Calculated properties

clean (10-10)-oriented AlN surface, surface N atom (bonded to 3 Al, and to In of the adsorbate; level with the adsorbate-free surface's top heavy atom; one of 2 alike) beside intact adsorbed InMe3, adsorbate coverage of 1.08 per nm² | r2SCAN+rVV10 (remark: partly dissociated, with a bond stretched by over 18%; at best metastable, as a reacted form is lower) | shortest N–Al bond length 1.81 angstrom | d_max(N–Al) 1.92 angstrom | d(N–In_ads) 2.33 angstrom